Simulation summary

reaction of adsorbed Zn(C2H5)2F with adsorbed WF5 to form adsorbed W(C2H5)F5 and Zn(C2H5)F on W(110); harmonic transition-state theory on RPBE//rev-vdW-DF2 (remark: an adsorbate has partly split; a reactant or product has no intact minimum; further bonds break past the saddle); log10 k_fwd (s⁻¹ per site, unit coverages) at 200 °C -1.2; log10 k_fwd (s⁻¹ per site, unit coverages) at 300 °C 1.2; log10 k_fwd (s⁻¹ per site, unit coverages) at 400 °C 2.9
surface reaction SiF3N(CH3)2_ads → N(CH3)2_ads + SiF3_ads on Mo3Si(110), Si termination; rev-vdW-DF2 (remark: not checked against measurements); reaction energy with each species adsorbed separately -0.46 eV
H at an interstitial site in amorphous In-Ga oxide (In:Ga = 3:1 at. ratio), mean over sites; DD-PBE0 (remark: a learned potential made the glass; not checked against measurements; leaves out levels buried in the valence band, so may be too shallow; some of its traps are shallow in r2SCAN, and may ionise in a larger cell); filled Kohn-Sham defect level relative to the conduction band minimum (charge -1, as a hydroxyl beside two trapped electrons) -1.34 eV
unsaturated bond on a Ga atom bonded to three N atoms, close to the interface of SiO2 on the polar faces of GaN, 0.7 Å into the GaN from interface 1, the Ga face, (0001), of GaN against SiO2, total charge 0, reaction: Ga• + H2O → Ga-OH + H; DFT-HSE06 (remark: one path at one site in one model; the dangling bond's spin starts on another atom; the released atom ends up bonded, not free; more than one step, with one saddle converged; not checked against measurements); forward activation energy 1.90 eV
single gas-phase pair of neutral Cl and Ta atoms, lowest electronic state found, relative to the separate atoms; scalar-relativistic LDA (remark: not checked against measurements); interaction potential at an internuclear distance of 0.7 Å 538.2 eV; interaction potential at an internuclear distance of 0.8 Å 328.0 eV; interaction potential at an internuclear distance of 0.9 Å 201.6 eV
otherwise Cl-passivated Si(001)-(2 × 1) surface, reaction Si3H8(g) → SiH(SiH3)2* + H* (dissociative adsorption) at the two atoms of one dimer (bare Si and bare Si), 2.36 nm² cell; r²SCAN+rVV10 (remark: so low a frequency is only rough); lower bound on the imaginary barrier frequency ω‡ 113 cm^-1
otherwise hydrogen-covered 4H-SiC(000-1), reaction PH2* → PH* + H* (decomposition of an adsorbed fragment; the group's H moves to a surface C atom that is two bonds from its site) at two neighbouring top atoms (C-PH2 and bare C), 0.98 nm² cell; rev-vdW-DF2//r²SCAN+rVV10 (remark: not checked against measurements); energy change of the reaction -0.96 eV
reaction Ru(Me-amd)2(CO)2* → Ru(Me-amd)2(CO)* + CO* on Ru(10-15), Me-amd: N,N'-dimethylacetamidinate; rev-vdW-DF2 (remark: this method missed its lab check; DFT didn't follow the whole path); activation energy from the adsorbed reactant 0.45 eV; TS energy vs. gas-phase reactant -5.22 eV
bare monoclinic HfO2(001), Cl atom (bonded to Hf of the surface) of reacted MoO2Cl2 (split into ClMoO2 (on Hf and O) and Cl (on Hf)), coverage 0.95 per nm²; r²SCAN+rVV10 (remark: the surface is metastable, as it has a lower form; other products may be lower); distance from adsorbate Cl to the bonded surface Hf atom 2.36 angstrom; height h above the top non-H atom of the adsorbate-free slab 1.7 angstrom
gaseous Mo(C11H14)(CO)3 (C11H14 has SMILES CC1Cc2ccccc2C1C), from the crystal with space group P212121, 4 formula units per primitive cell, hypothetical packing copied from the Cr analogue; rev-vdW-DF2; dipole moment 7.05 D; mean bond length ⟨d(Mo–C)⟩ 2.234 angstrom
α-cristobalite SiO2(101) with 4.9 single silanols per nm², reaction O-AlCl2* + NH3 → O-AlCl(NH2)* + HCl (co-reactant's ligand exchange; following O-H* + AlCl3 → O-AlCl2* + HCl; the grafted Al is bonded to one O and one OH of the surface), 1.63 nm² cell; RPBE//r²SCAN+rVV10 (remark: r2SCAN+rVV10 missed its lab check on barriers; a higher saddle may lie on the way; no saddle was found); Ea from the adsorbed state 1.23 eV
amorphous In-Ga-Zn oxide (In:Ga:Zn = 2:1:1), O atom (bonded to 2 In and 2 Zn at 1.92 to 2.17 Å), defect-free, quenched sample 3; r²SCAN with semicore states (remark: such values missed their lab check; a learned potential made the glass); ¹⁷O C_Q 0.72 MHz
H interstitial near the interfaces of a HfO2/SiO2/Si(110) gate stack, 2.3 Å into the amorphous HfO2 from interface 3, the second interface of SiO2 with HfO2, bonded to 1 O at charge +1, bonded to 3 Hf at charge -1; DFT-HSE06 (remark: one site in one model); spin-only total magnetic moment of the supercell, charge state -1 0.00 μB; shortest bond length of the H atom, to Hf, charge state -1 2.011 angstrom; IAO atomic charge of H for the defect in charge state -1 -0.27 e
O at the Ta-terminated Cu(111)/B1-TaN(111) coincidence interface, one solute atom per 0.72 nm², matched at 13:9 surface cells, rotated by 13.9°, TaN strained by -2.3% and -2.3%; DFT-r2SCAN (remark: not checked against measurements; an idealized interface, with no sites tried inside the TaN; the partner has distorted); lowest segregation energy, referenced to an interstitial site in bulk Cu (negative values favour segregation) -2.95 eV
B substituting for Si at the Σ5 (310)[001] symmetric tilt grain boundary in fluorite CoSi2, most stable site, one solute atom per 0.89 nm²; DFT-r2SCAN; distance from the B solute to the nearest Co atom 1.96 angstrom; distance from the B solute to the nearest Si atom 2.09 angstrom; Bader charge of solute B -0.75 e; V_Voronoi of the B solute 13.0 Å^3
hydrogenated amorphous silicon nitride (SiN:H) with 20% H (modelled as Si44N62H26), one Ar atom, at one cell's bottleneck, in a ring of 9 Si and 9 N atoms, centred 1.69 Å from the nearest atom of the undisturbed glass, closest contact Ar to H 2.23 Å, at the transition state; r²SCAN+rVV10 (remark: the glass is a bond-switching model); Bader charge on Ar -0.03 e; Δr_max of the host atoms 0.74 angstrom; energy cost of deforming the glass 0.63 eV
amorphous InGaZnO4 (cooled at 270 K/ps), Ga atom (bonded to 5 O at 1.85 to 2.12 Å), defect-free, quenched sample 8; DFT-r2SCAN (remark: such values missed their lab check; a learned potential made the glass); C_Q (e²qQ/h) of ⁷¹Ga -29.3 MHz; quadrupolar asymmetry 0.80
F_O defect in a-In-Ga-Zn-O with a cation ratio of In:Ga:Zn = 1:1:2, at an O site originally bonded to Ga at 1.92 Å, Zn at 1.94 Å, Zn at 2.03 Å, In at 2.20 Å; DFT-r2SCAN (remark: a learned potential made the glass; not checked against measurements; one site in one model); energy change on filling the oxygen vacancy from ½F2 (charge 0 before and +1 after, Fermi level at the conduction band edge, negative if favourable) -4.79 eV; energy change on filling the oxygen vacancy from ½F2 (charge +2 before and +1 after, Fermi level at the conduction band edge, negative if favourable) -4.37 eV
bare NiAl(110), surface Ni atom (bonded to H, 6 Al and 4 Ni, and to Ge of the adsorbate; level with the adsorbate-free surface's top heavy atom; one of 2 alike) beside reacted GeH4 (split into GeH3 (on Ni) and H (on Ni)), coverage 1.08 per nm²; r²SCAN on r²SCAN+rVV10 geometries (remark: other products may be lower); initial-state Bader charge of Ni (no core hole) -1.30 e; Bader charge of Ni with the core hole (hole charge included) -0.55 e; spread of initial-state Ni 2p3/2 binding-energy shifts over like sites (maximum minus minimum) 0.13 eV
dissociative ionization of gaseous NiH by electron impact to give Ni + H⁺ + 2 e⁻; r²SCAN-D4//ωB97X-D3(BJ) (remark: not checked against measurements; the double hybrid and the other functionals disagree; an electronic state is unsure); thermochemical onset at 0 K 16.41 eV
ZrHfO4 (Pc, #7), silicon-on-hafnium substitution next to an interstitial hydrogen atom, polar orthorhombic phase, Hf and Zr in alternate (001) planes, charge +1, atom: O with 1 H at 0.98 Å, 1 Si at 1.81 Å, 1 Zr at 2.58 Å and 1 Hf at 2.64 Å, 1.0 Å from the defect; HSE06 ΔSCF on r²SCAN geometries (remark: such values missed their lab check); O 1s BE shift referenced to the same crystallographic site in the pristine host 2.07 eV; O 1s XPS chemical shift vs. the mean of all oxygen sites in the defect-free crystal 1.83 eV
gaseous SnMe3(NEt2), name: (diethylamido)trimethyltin; binary-encounter-Bethe (BEB) theory on Hartree-Fock orbitals with an ωB97M-V threshold (remark: not checked against measurements); total electron ionization cross section at 8 eV 0.121 Å²; total electron ionization cross section at 10 eV 0.577 Å²; total electron ionization cross section at 12 eV 1.35 Å²; total electron ionization cross section at 15 eV 3.36 Å²; total electron ionization cross section at 20 eV 9.23 Å²; total electron ionization cross section at 30 eV 17.7 Å²
one In atom on free-standing monolayer 1H-WSe2 with a vacancy of one W and three of its Se neighbours (cut from the upper face), where it lands from above; r²SCAN+rVV10; Bader charge of In 0.48 e; atomic moment of indium by Hirshfeld analysis 0.03 μB; N↑ − N↓ 1 μB; shortest indium–tungsten distance 3.26 angstrom
the aqueous cleavage of the Si-O bond of Si(OH)2F-OSiH3 (a cluster model of SiO2) by water, 3 further explicit waters, in pure water, associative path; LC-ωPBE-D3(BJ)/SMD//B3LYP-D4 (remark: this method missed its lab check); G_rel of the 4th TS (Si–O bond-breaking step, 25 °C, separated reactants as reference) 54.8 kJ/mol; free energy of the product complex with respect to the isolated reactants at 25 °C 21.7 kJ/mol
CHCHCHCC on Ni-terminated δ-Ni2Si(100), indexed with b < a < c; r²SCAN+rVV10//rev-vdW-DF2 (remark: the same calculation in rev-vdW-DF2 missed its lab check); ΔE_form (ref. CH4(g) and H2(g)) 7.15 eV
amorphous In-Ga-Zn-O (In:Ga:Zn = 4:2:3), O atom (bonded to 1 In, 1 Ga and 2 Zn; 2.89 Å from the defect) at an O vacancy holding two H (charge +2; as one H on metal and a hydroxyl; the missing O was bonded to 4 In; nearest metals In at 2.1 Å, In at 2.3 Å, In at 2.6 Å, In at 2.6 Å and In at 3.3 Å); DFT-r2SCAN (remark: such values missed their lab check; a learned potential made the glass); ¹⁷O C_Q -2.49 MHz; quadrupolar asymmetry 0.73
the reaction O3* → O2* + O* on Ir(211); harmonic transition-state theory on optB88-vdW//rev-vdW-DF2 (remark: the same calculation in rev-vdW-DF2 missed its lab check on barriers; it probably has a faster way to split; no saddle, as the path falls straight to the products); 300 °C reverse rate constant per site at unit coverages, log10(k/s⁻¹) -12.1; log10 of the reactive sticking coefficient at 300 °C 0.0
a-Al2O3 with 7.2 F/nm², reaction Al* + 3 F* + 3 SiH4(g) → Al vacancy + AlH3(g) + 3 SiH3F(g) at a top Al atom (originally bonded to 2 O and 2 F), 1.11 nm² cell; r²SCAN+rVV10 (remark: this method missed its lab check on which materials etch; one patch of a glass that a learned potential made; the surface is metastable, as it has a lower form); overall reaction energy per removed atom 5.20 eV
reaction Si(OH)3-OSi(OH)3 + HF + H3PO4 (aq, Si-O cleavage, SiO2 cluster model), 3 further explicit waters, etchant at 1 mol/L, its parts already together, associative path; r²SCAN-D4/SMD//B3LYP-D4 (remark: this method missed its lab check; the change with temperature is unreliable); log10 of the per-bond transition state theory rate in s⁻¹ at 80 °C with 1 M preformed etchant complex 3.9; log10 of the per-bond transition state theory rate in s⁻¹ at 160 °C with 1 M preformed etchant complex 3.2
InP, ruthenium-on-indium substitution, charge +1, no free-carrier scattering; PBEsol (partly with r²SCAN force constants) + T-matrix and Boltzmann transport (remark: the same calculation in r2SCAN missed its lab check on dopants that give free carriers; the defect's scattering is probably a little low; from a small supercell, whose images affect the defect strongly); lattice thermal conductivity at 300 K for a defect concentration of 1 × 10¹⁷ cm⁻³ 51.0 W/(m·K); lattice thermal conductivity at 300 K for a defect concentration of 1 × 10¹⁸ cm⁻³ 50.3 W/(m·K); phonon contribution to the thermal conductivity at 300 K with 1 × 10¹⁹ defects per cm³ 44.7 W/(m·K); κL at 300 K with 1 × 10²⁰ defects/cm³ 27.6 W/(m·K); 300 K lattice thermal conductivity at a defect density of 1E21 cm-3 13.6 W/(m·K)
Nb2O5 in non-crystalline form, one Ne atom, at one cell's lowest site, centred 2.88 Å from the nearest atom of the undisturbed glass, closest contact Ne to O 2.89 Å; PBE0-D3(BJ) on r²SCAN+rVV10 geometries (remark: not checked against measurements; a learned potential made the glass); incorporation energy E_inc (free-gas reference, negative means bound) -0.08 eV
polar Pca2₁ orthorhombic ZrO2, (001) film at +1% biaxial strain; r²SCAN+rVV10; V/N_cation 34.37 Å^3; average anion off-centring along the polar direction, relative to the fluorite sites 0.277 angstrom; in-plane film stress, averaged over the two in-plane directions (tensile > 0) 4.3 GPa